[HSE06 on r2SCAN geometries] p(2×2)-reconstructed Si(100) slab (initially adsorbate-free, tilted dimers) with Cl added at a surface density of 1.7 nm⁻², recoil ejection of SiCl from the surface, center-of-mass impulse on SiCl along the outward normal, with its Si atom 1.93 Å below the highest atom and 3 Si-Si bonds to the substrate, cell area 1.18 nm², T = 0 K (remark: the same calculation in r2SCAN missed its lab check on differences between elements' cohesive energies): energy required to fully detach neutral SiCl without re-optimisation of either fragment = 6.20 eV